When rhombohedral InAlO3 (space group R3c, #161) (biaxially strained by +1% in the (10-10) plane) is calculated with LDA, the hole eff. mass (directional harmonic avg.) is 2.537 m₀, the E_strain is 2.099 meV/atom and the average in-plane stress (tensile positive) is 3.301 GPa.
When orthorhombic ScB7N8 (space group Amm2, #38) is calculated with PET-OMAD-S+D3(BJ) (machine-learned potential) (remark: without LO-TO splitting), the highest phonon wavenumber at q = 0 (without LO–TO splitting) is 1557 cm-1.